Computed values

rhombohedral BaFe2HfO6 (space group R3, no. 146), biaxial ε∥ = +2%, (10-10) plane by PBE (remark: doubtful) → direction-averaged hole mass mh (harmonic mean) 1.540 mₑ
Cs2HfBr3I3 (space group R3m) by r²SCAN → direction-averaged hole mass mh (harmonic mean) 0.820 mₑ
orthorhombic ordered In0.5Al0.5P0.5As0.5 (space group Pmm2, no. 25), sheared by +1.8% between the [100] and [010] axes by PBEsol → direction-averaged hole mass mh (harmonic mean) 0.185 mₑ, strain-induced change in total energy 0.608 meV per atom, shear stress τ 0.447 GPa
tetragonal ordered Na2S0.5Se0.5 (space group P4/mmm, no. 123), +2% (001) biaxial strain, out-of-plane dimension fixed by r²SCAN+D3(BJ) (remark: doubtful) → direction-averaged hole mass mh (harmonic mean) 0.973 mₑ
wurtzite MgO (space group P63mc) by PBE → direction-averaged hole mass mh (harmonic mean) 1.016 mₑ
tetragonal La2ScAlO6 (space group P4/mmm, no. 123) by r²SCAN → direction-averaged hole mass mh (harmonic mean) 0.767 mₑ
Ti2Si3C5 (space group R3m), +2.4% biaxial strain in the (0001) plane by rSCAN → direction-averaged hole mass mh (harmonic mean) 2.139 mₑ
orthorhombic ordered Mg1.5Cd0.5NI (space group Cmm2, no. 35) by PW91 (remark: doubtful) → direction-averaged hole mass mh (harmonic mean) 0.718 mₑ